DFT results

| crystal | case | method | remark | result |
|---|---|---|---|---|
| amorphous In-Ga-Zn oxide (In:Ga:Zn = 1:2:1) | O atom (of a hydroxyl; neighbours Ga at 1.93 Å (which has 5 O), Ga at 1.93 Å (4 O); H at 0.970 Å; 0.97 Å from the defect) at interstitial H (charge +1; as a hydroxyl; nearest metals Ga at 2.5 Å, Ga at 2.5 Å, Zn at 2.9 Å, In at 3.0 Å and In at 4.0 Å), 1 eV broadening, energy scale calibrated to ZnO's measured peak | r2SCAN with a full core hole | such values missed their lab check; a learned potential made the glass; includes a lasting rearrangement of the glass | onset energy of the oxygen K-edge NEXAFS spectrum at the 0.25 Mb level 534.11 eV; O K-edge absorption centroid position in the 528–548 eV window 539.31 eV; photon energy of the 1st of 2 absorption maxima at the oxygen K edge 536.2 eV; hν at the 2nd of 2 O K-edge absorption maxima 539.0 eV |
| amorphous gallium zinc oxide with an atomic Ga:Zn ratio of 5:1 | O atom (neighbours Ga at 1.84 Å (which has 4 O), Ga at 2.01 Å (4 O), Zn at 2.05 Å (5 O), Ga at 2.23 Å (5 O); 2.58 Å from the defect) at an O vacancy (charge +2; the missing O was bonded to 3 Ga; nearest metals Ga at 2.1 Å, Ga at 2.6 Å, Ga at 2.7 Å, Ga at 2.9 Å and Ga at 3.8 Å), 1 eV line broadening, absolute energy scale set by the measured peak of ZnO | LAK with a full core hole on r2SCAN geometries | such values missed their lab check; a learned potential made the glass; includes a lasting rearrangement of the glass | onset energy of the oxygen K-edge NEXAFS spectrum at the 0.25 Mb level 532.09 eV; O K-edge absorption centroid position in the 528–548 eV window 538.56 eV; photon energy of the 1st of 2 absorption maxima at the oxygen K edge 534.6 eV; hν at the 2nd of 2 O K-edge absorption maxima 537.6 eV |
| a-In–Ga–Zn–O with cation ratio In:Ga:Zn = 2:1:3 | hydroxyl's O at interstitial H (charge +1) | r2SCAN with half a core hole | such values missed their lab check; a learned potential made the glass; some sites include a lasting rearrangement of the glass | mean O K-edge NEXAFS onset of the 5 sites having 1 In, 1 Ga and 1 Zn as bonded neighbours (threshold of 0.25 Mb, spectra broadened by 1 eV and calibrated to the experimental peak of ZnO) 533.73 eV; O K-edge absorption onset averaged over the 5 sites bonded to 1 In and 2 Zn (0.25 Mb threshold, 1 eV broadening, calibrated to the measured ZnO peak) 533.50 eV; mean O K-edge NEXAFS onset of the 5 sites having 3 Zn as bonded neighbours (threshold of 0.25 Mb, spectra broadened by 1 eV and calibrated to the experimental peak of ZnO) 533.94 eV; mean O K-edge centroid energy for 29 sites (528–548 eV window, 1 eV broadening, calibrated against the experimental ZnO peak) 540.02 eV; centroid energy E_c of the O K-edge X-ray absorption spectrum (integration window 528–548 eV, 1 eV broadening, measured ZnO peak as energy calibrant, smallest value for 29 sites) 539.47 eV; O K-edge absorption centroid (528–548 eV, 1 eV broadening, calibrated to the measured ZnO peak, maximum over 29 sites) 540.50 eV |
| a-In–Ga–Zn–O with cation ratio In:Ga:Zn = 1:3:6 | mean spectrum of 64 random O atoms, without defects, with a broadening of 1 eV, energy calibration based on the measured peak position of ZnO | LAK with a full core hole on r2SCAN geometries | such values missed their lab check; a learned potential made the glass | onset energy of the oxygen K-edge NEXAFS spectrum at the 0.25 Mb level 532.10 eV; O K-edge absorption centroid position in the 528–548 eV window 538.54 eV; energy of the absorption maximum in the single-peaked O K-edge spectrum 534.8 eV |
| Ga₂O₃ (amorphous) | O atom (neighbours Ga at 1.91 Å (which has 5 O), Ga at 1.96 Å (4 O), Ga at 1.97 Å (5 O), Ga at 2.14 Å (4 O)), no defects, quench #5, broadening = 1 eV, energy calibrated to expt. ZnO peak | r2SCAN with a full core hole | such values missed their lab check; a learned potential made the glass | onset energy of the oxygen K-edge NEXAFS spectrum at the 0.25 Mb level 533.76 eV; O K-edge absorption centroid position in the 528–548 eV window 538.66 eV; photon energy of the 1st of 3 absorption maxima at the oxygen K edge 535.3 eV; hν at the 2nd of 3 O K-edge absorption maxima 539.3 eV; O K-edge XANES peak position (peak 3 of 3) 546.4 eV |
| a-In–Ga–Zn–O with cation ratio In:Ga:Zn = 3:1:1 | O atom (neighbours Zn at 1.91 Å (which has 4 O), Zn at 1.97 Å (3 O), In at 2.04 Å (4 O); 2.39 Å from the defect) at an O vacancy (charge 0; the missing O was bonded to 2 In and 2 Zn; nearest metals Zn at 1.6 Å, Zn at 1.8 Å, In at 1.8 Å, In at 2.5 Å and Zn at 3.7 Å), 1 eV line broadening, absolute energy scale set by the measured peak of ZnO | r2SCAN with a full core hole | such values missed their lab check; a learned potential made the glass | onset energy of the oxygen K-edge NEXAFS spectrum at the 0.25 Mb level 530.59 eV; O K-edge absorption centroid position in the 528–548 eV window 538.43 eV; photon energy of the 1st of 2 absorption maxima at the oxygen K edge 532.1 eV; hν at the 2nd of 2 O K-edge absorption maxima 536.9 eV |
| low-density amorphous InGaZnO₄ (5.53 g/cm³) | O atom (neighbours Zn at 1.83 Å (which has 3 O), Ga at 1.84 Å (4 O), In at 2.15 Å (6 O); 3.07 Å from the defect) at an O vacancy (charge +2; the missing O was bonded to 1 Ga and 3 Zn; nearest metals Ga at 2.3 Å, Zn at 2.6 Å, Zn at 3.1 Å, Zn at 3.5 Å and Ga at 3.6 Å), 1 eV line broadening, absolute energy scale set by the measured peak of ZnO | r2SCAN with half a core hole | such values missed their lab check; a learned potential made the glass | onset energy of the oxygen K-edge NEXAFS spectrum at the 0.25 Mb level 531.56 eV; O K-edge absorption centroid position in the 528–548 eV window 538.84 eV; photon energy of the 1st of 2 absorption maxima at the oxygen K edge 534.1 eV; hν at the 2nd of 2 O K-edge absorption maxima 537.8 eV |
| amorphous In-Ga oxide (In:Ga = 2:1) | O atom (neighbours Ga at 1.80 Å (which has 4 O), Ga at 1.81 Å (4 O); 1.99 Å from the defect) at an O vacancy (charge 0; the missing O was bonded to 2 In and 1 Ga; nearest metals In at 1.7 Å, In at 1.7 Å, Ga at 2.6 Å, Ga at 3.1 Å and Ga at 3.3 Å), 1 eV broadening, energy scale calibrated to ZnO's measured peak | r2SCAN with a full core hole | such values missed their lab check; a learned potential made the glass; it may ionize in a larger cell | onset energy of the oxygen K-edge NEXAFS spectrum at the 0.25 Mb level 531.72 eV; O K-edge absorption centroid position in the 528–548 eV window 538.58 eV; photon energy of the 1st of 3 absorption maxima at the oxygen K edge 534.6 eV; hν at the 2nd of 3 O K-edge absorption maxima 537.3 eV; O K-edge XANES peak position (peak 3 of 3) 544.7 eV |